Computed values

bare Si(100), with buckled dimers (p(2×2)), band of the C-C stretch of CH bonded to two C and Hf (mixed with the rock of CH3 bonded to N; the lower in wavenumber of 2 such; one mode per cell) at the reacting site after the step HfCp(NMe2)3 → Hf(C5H5)(NMe2)2* + NMe2*, 1.2 nm² cell
functional: r²SCAN+rVV10
remark: not checked against measurements; the product may have lower forms
infrared intensity (per cell, field normal to the surface): 0.0 km/mol

α-cristobalite SiO2(101) surface with 4.9 single silanol groups per nm², band of the O-H stretch of OH bonded to Si (one mode per cell) at the reacting site before the step O-MoOCl3* + H2O → O-MoOCl2(OH)* + HCl (earlier: MoOCl4 binds at O-H and loses Cl as HCl), cell covering 1.6 square nanometres
functional: rev-vdW-DF2
remark: not checked against measurements
infrared intensity (per cell, field normal to the surface): 9.0 km/mol

β-Si3N4(0001) with 6.0 NH2 and 6.0 NH per nm², band of the antisymmetric N-H stretch of NH2 bonded to Si (one mode per cell) at the reacting site after the step Ru(dmbd)(CO)3 → Ru(dmbd)(CO)2* + CO (dmbd = 2,3-dimethylbutadiene), 1.5 nm² cell
functional: r²SCAN+rVV10
remark: not checked against measurements; the product may have lower forms
infrared intensity (per cell, field normal to the surface): 0.6 km/mol

amorphous InGaZnO4 with 6.9 OH per nm², band of the O-H stretch of weakly hydrogen-bonded OH bonded to two Zn (the higher in wavenumber of 2 such; one mode per cell) at the reacting site before the step O-MoO2Cl* + H2O → O-MoO2(OH)* + HCl (earlier: MoO2Cl2 binds at O-H and loses Cl as HCl), 1.2 nm² cell
functional: r²SCAN+rVV10
remark: not checked against measurements; one small patch, and a learned potential made the glass
infrared intensity (per cell, field normal to the surface): 39 km/mol

(-111) facet of monoclinic HfO2 hydroxylated to 2.3 terminal and 2.3 bridging OH sites per nm², band of the antisymmetric Ti-Cl stretch of Cl bonded to Hf and Ti (mixed with the antisymmetric Hf-O stretch of OH bonded to two Hf; one mode per cell) at the reacting site after the step O-H* + TiCl4 → O-TiCl3* + HCl, cell covering 1.3 square nanometres
functional: DFT (PBEsol)
remark: not checked against measurements; the product may have lower forms; less sure, as it couples to atoms that were held
infrared intensity (per cell, field normal to the surface): 0.1 km/mol

Ge(100)-(2×1), with one SH and one H on each dimer, and every SH on the same side of the row, band of the torsion of CH3 bonded to N (mixed with the skeletal bend at Hf bonded to three N and S; 2 modes per cell) at the reacting site after the step S-H* + Hf(NMe2)4 → S-Hf(NMe2)3* + HNMe2, 1.3 nm² cell
functional: rev-vdW-DF2
remark: not checked against measurements; the product may have lower forms
infrared intensity (per cell, field normal to the surface): 0.4 km/mol

amorphous Al2O3 with a surface OH density of 7.2 nm⁻², band of the O-H stretch of OH bonded to Al and Hf (one mode per cell) at the reacting site after the step O-H* + HfCl4 → O-HfCl3* + HCl, cell covering 1.1 square nanometres
functional: r²SCAN+rVV10
remark: not checked against measurements; one small patch, and a learned potential made the glass; other bonds also changed, which the equation doesn't show; the product may have lower forms
infrared intensity (per cell, field normal to the surface): 31 km/mol

AlN(10-10), with one NH2 on each top Al and one H on each top N, band of the bend of NH bonded to Al and Hf (mixed with the antisymmetric Al-N stretch of NH bonded to three Al; the lower in wavenumber of 2 such; one mode per cell) at the reacting site after the step N-H* + Hf(NEtMe)4 → N-Hf(NEtMe)3* + HNEtMe, 0.9 nm² cell
functional: r²SCAN+rVV10
remark: not checked against measurements; noisy force constants; the product may have lower forms
infrared intensity (per cell, field normal to the surface): 4.9 km/mol